orthorhombic WYN₃(010) surface (Pmc2₁), 5.9 Å slab by r2SCAN+SOC (remark: doubtful: it includes the strain energy of another functional's geometry) -> surface energy 0.88 J/m²
NiAs-type nickel polonide(10-10) surface, 7.2 Å slab by GGA-PBEsol -> surface energy 0.62 J/m²
tetragonal In₂ZnGeN₄(100) surface (I-42m), 11.9 Å slab by r²SCAN -> surface energy 2.54 J/m²
VRh8 (I4/mmm), (110) surface, 11.3 Å film by WC (remark: doubtful: it includes the strain energy of another functional's geometry) -> surface energy 2.71 J/m²
orthorhombic Zn₃Ir₂Ca₃(001) surface (Cmcm), 14.8 Å slab by MACE-MPA-0 (machine-learned potential) -> surface energy 0.73 J/m²
orthorhombic SnAg₂Se₂Te(010) surface (Cmc2₁), 11.3 Å slab by PET-OMAD-S (machine-learned potential) -> surface energy 0.19 J/m²
Zr2TiSi2 (P4/mbm), (100) surface, 13.6 Å film by HISS (remark: doubtful: it includes the strain energy of another functional's geometry) -> surface energy 2.58 J/m²
tetragonal VBa₂O₄(001) surface (I4/mmm), 6.6 Å slab by GGA-PBEsol -> surface energy 0.36 J/m²
tetragonal SnNi₆Te₂(100) surface (I4mm), 3.7 Å slab by MACE-MPA-0 (machine-learned potential) -> surface energy 1.05 J/m²
orthorhombic ZrZn₂Ge₂(001) surface (Cmcm), 9.5 Å slab by PET-OMAD-S (machine-learned potential) -> surface energy 1.39 J/m²
tetragonal CrTiHf₂N₄(100) surface (I-4m2), 6.6 Å slab by HSE03 (remark: doubtful: it includes the strain energy of another functional's geometry) -> surface energy 1.15 J/m²
cubic plutonium antimonide(001) surface (Fm-3m), 12.3 Å slab by PBEsol+SOC -> surface energy 0.77 J/m²
tetragonal Zr₅Te₄(101) surface (I4/m), 10.8 Å slab by r²SCAN -> surface energy 1.21 J/m²
monoclinic ordered YSc₀.₅Ga₀.₅N₂(010) surface (C2/m), 8.1 Å slab by r2SCAN+D3(BJ) -> surface energy 2.56 J/m²
orthorhombic TiCaN₂(100) surface (Pmmn), 3.6 Å slab by PET-OMAD-S (machine-learned potential) -> surface energy 1.15 J/m²
body-centered tetragonal elemental tin(101) surface (I4/mmm), 12.8 Å slab by PET-MAD-S 1.6 (machine-learned potential) -> surface energy 0.36 J/m² [expt.: Sn (I41/amd): mean surface energy 0.685 J/m² (in Sn vapour, wire stretching)]
monoclinic GaZn₈Ag₂(100) surface (C2/m), 13.4 Å slab by DFT-LDA (remark: doubtful: it includes the strain energy of another functional's geometry) -> surface energy 1.33 J/m²
monoclinic GaCaLiN₂(010) surface (P2₁/c), 10.3 Å slab by PBEsol+D3 (remark: doubtful: it includes the strain energy of another functional's geometry) -> surface energy 1.85 J/m²
orthorhombic Mo₂TaTi(001) surface (Cmcm), 9.0 Å slab by SOGGA (remark: doubtful: it includes the strain energy of another functional's geometry) -> surface energy 2.72 J/m²
monoclinic NbTa₁₀(001) surface (C2/m), 7.1 Å slab by SG4 (remark: doubtful: it includes the strain energy of another functional's geometry) -> surface energy 3.04 J/m²
trigonal BiSnAuNi(11-20) surface (P3m1), 8.4 Å slab by HSE (remark: doubtful: it includes the strain energy of another functional's geometry) -> surface energy 0.79 J/m²
triclinic BaI₄(010) surface (P-1), 15.7 Å slab by GGA-PBEsol -> surface energy 0.18 J/m²
Ni2CuIn2 (P3m1), (11-20) surface, 8.4 Å film by r²SCAN -> surface energy 1.14 J/m²
Ti2Cu3Si (P63/mmc), (10-10) surface, 8.4 Å film by HSEsol (remark: doubtful: it includes the strain energy of another functional's geometry) -> surface energy 2.08 J/m²